Calculated properties

- CrZrTaC3 [Imm2, no. 44], N_C center (site 1 of 3), 1 out of 15: PBEsol+DMFT largest long-lived d-shell local moment in the paramagnetic state 1.954 μ_B, largest equal-time local magnetic moment of any d shell 2.575 μ_B
- (11-20)-oriented PdNiF6 surface [R-3, no. 148], 9.8 Å thick: PBEsol+DMFT largest long-lived d-shell local moment in the paramagnetic state 1.932 μ_B, largest equal-time local magnetic moment of any d shell 1.952 μ_B